Computed values

TiTaRh2 in P4/mmm; r²SCAN; Fermi-level density of states 0.81 per eV per atom
monoclinic K6AuH2F3 in No. 12; r²SCAN; ΔHf -1.55 eV per atom
orthorhombic KZnGaF6 in No. 74; r²SCAN shifted to the HSE06 gap; n(0) 1.40; high-frequency relative permittivity 1.97; optical constant n at 589 nm 1.41; Δn (long-wavelength limit) 0.003; refractive-index anisotropy at 589 nm 0.003; Abbe coefficient 97
L21 ScCo2Sn; r²SCAN; imaginary dielectric function ε2 (interband only) at 0.5 eV 19; imaginary dielectric function ε2 (interband only) at 0.75 eV 19; imaginary dielectric function ε2 (interband only) at 1 eV 20; imaginary dielectric function ε2 (interband only) at 1.25 eV 16; imaginary dielectric function ε2 (interband only) at 1.5 eV 13; imaginary dielectric function ε2 (interband only) at 2 eV 17